First-principles data

Crystal & Symmetry & System & Theory & Surface energy γ [J m⁻²] \\
\hline
zirconium tin carbide MAX phase & P6$_3$/mmc & (20$\bar{2}$1) facet & DFT-r2SCAN & 1.71 \\